Calculated properties

crystal & symmetry & case & functional & remark & result \\
\hline
hydroxylated α-Al2O3(0001) surface with 15.3 bridging OH groups per nm² & - & gain peak (mostly the C-H stretch of CH bonded to two C and Ru) in the infrared difference spectrum (after less before, reacting groups only, field normal to the surface, 20 cm-1 line width) of the step O-H* + Ru(EtCp)2 → O-Ru(EtCp)* + EtCpH, 1.4 nm² supercell & r2SCAN+rVV10 & such values missed their lab check in r2SCAN+rVV10; the product may have lower forms & ω_harm 3205 cm^-1 \\
H/Si(001)-(2×1) & - & band of the bend of SiH bonded to two Si and Sn (mixed with the bend of SiH bonded to three Si; the higher in wavenumber of 2 such; one mode per cell) at the reacting site before the step H* + H* → H2(g) (at neighbouring atoms of two dimers in one row (Si-H and Sn-H)), 2.4 nm² supercell & r2SCAN+rVV10 & - & ω_harm 625 cm^-1; harmonic frequency with H replaced by D 464 cm^-1 \\
amorphous InGaZnO4 with 6.9 OH/nm² & - & band of the torsion of CH3 bonded to C (2 modes per cell) at the reacting site before the step O-H* + O-SiH2(NHtBu)* → (O)2SiH2* + tBuNH2 (earlier: SiH2(NHtBu)2 binds at O-H and loses NHtBu as tBuNH2), 1.2 nm² supercell & rev-vdW-DF2 & such values missed their lab check in r2SCAN+rVV10; one small patch, and a learned potential made the glass & intensity-weighted mean harmonic frequency 285 cm^-1 \\
hydroxylated α-cristobalite SiO2(101) (single silanols, 4.9 OH/nm²) & - & band of the O-H stretch of weakly hydrogen-bonded OH bonded to Si (one mode per cell) at the reacting site before the step O-SiMe3* + SiH2(NEt2)2 → O-SiH2(NEt2)* + SiMe3(NEt2) (earlier: SiMe3(NMe2) binds at O-H and loses NMe2 as HNMe2), 1.6 nm² supercell & DFT-PBEsol & such values missed their lab check in r2SCAN+rVV10 & ω_harm 3491 cm^-1 \\
GaN (gallium nitride) & - & As_N-B_Ga pair, charge +4, C1 symmetry, local vibrational mode: the highest of 5 found about its light atoms, an asymmetric N-B-N stretch & PBEsol at r2SCAN's lattice & further local modes may be missing & harmonic vibrational wavenumber 1159 cm^-1 \\
Ge(100)-(2×1), with one SH and one H on each dimer, and every SH on the same side of the row & - & band of the Ge-S stretch of SH bonded to Ge (one mode per cell) at the reacting site after the step S-H* + MoO2Cl2 → S-MoO2Cl* + HCl, 1.3 nm² cell & rev-vdW-DF2 & the product may have lower forms & ω_harm 361 cm^-1 \\
β-Si3N4(0001) covered with NH2 (6.0 nm⁻²) and NH (6.0 nm⁻²) & - & band of the rock of CH3 bonded to N (mixed with the antisymmetric N-C stretch of CH3 bonded to N; the 4th highest in wavenumber of 4 such; one mode per cell) at the reacting site after the step N-H* + SiMe3(NMe2) → N-SiMe2(NMe2)* + CH4, 1.5 nm² supercell & r2SCAN+rVV10 & such values missed their lab check in r2SCAN+rVV10; the product may have lower forms & ω_harm 1078 cm^-1; harmonic frequency with H replaced by D 834 cm^-1 \\
adsorbate-free Ir(111) & - & band of the bend of CH bonded to two C and Ir (mixed with the bend of CH bonded to two C and Pt; C-C stretch of CH bonded to two C and Pt; the highest in wavenumber of 6 such; one mode per cell) at the reacting site after the step Pt(MeCp)Me3 → Pt(MeCp)Me2* + Me*, 1.0 nm² supercell & rev-vdW-DF2 & such values missed their lab check in r2SCAN+rVV10; other bonds also changed, which the equation doesn't show; the product may have lower forms & ω_harm 1244 cm^-1 \\
adsorbate-free Mo(110) & - & band of the in-plane vibration of H bonded to three Mo (mixed with the up-and-down vibration of H bonded to three Mo; the 2nd highest in wavenumber of 3 such; one mode per cell) at the reacting site before the step SiH2* → SiH* + H* (earlier: SiH4 dissociates at its bond to H, then the fragment gives H to the face), 1.1 nm² supercell & rev-vdW-DF2 & such values missed their lab check in r2SCAN+rVV10 & ω_harm 816 cm^-1 \\
hydroxylated m-HfO2(-111) with 2.3 terminal and 2.3 bridging OH groups per nm² & - & gain peak (mostly the symmetric C-H stretch of CH3 bonded to In; the lower in wavenumber of 2 such) in the infrared difference spectrum (after less before, reacting groups only, field normal to the surface, 20 cm-1 line width) of the step O-H* + InMe3 → O-InMe2* + CH4, 1.3 nm² supercell & r2SCAN+rVV10 & such values missed their lab check in r2SCAN+rVV10; noisy force constants; the product may have lower forms & ω_harm 2998 cm^-1 \\
GaAs (gallium arsenide) & - & Si_Ga-Vac_Ga pair, charge -2, Cs symmetry, local vibrational mode: the highest of 3 & DFT-r2SCAN & - & harmonic vibrational wavenumber 386 cm^-1; harmonic vibrational frequency (64-site supercell, single k-point) 396 cm^-1; ω_harm (defect ²⁸Si → ³⁰Si) 375 cm^-1 \\
InP (indium phosphide) & - & C_P-Si_In pair, charge 0, C3v symmetry, local vibrational mode: the 6th highest of 6 found about its light atoms, 2-fold degenerate, in a phonon gap & DFT-r2SCAN & its lab check passed, but had no case like this; further local modes may be missing & harmonic vibrational wavenumber 222 cm^-1; ω_harm (defect ²⁸Si → ³⁰Si) 220 cm^-1 \\
adsorbate-free Ru(0001) & - & band of the antisymmetric deformation of CH3 bonded to three Ru (2 modes per cell) at the reacting site after the step SiMe3* → SiMe2* + Me* (earlier: SiMe3(NMe2) dissociates at its bond to NMe2), 1.0 nm² supercell & rev-vdW-DF2 & such values missed their lab check in r2SCAN+rVV10; the product may have lower forms & intensity-weighted mean harmonic frequency 1275 cm^-1 \\
cubic Y2O3 & Ia-3 & N on O's site next to Si on Y's site, charge +3, C1 symmetry, local vibrational mode: the highest of 5, mainly a stretch of O-N & PBEsol at r2SCAN's lattice & its lab check passed, but had no case like this & harmonic vibrational wavenumber 1000 cm^-1 \\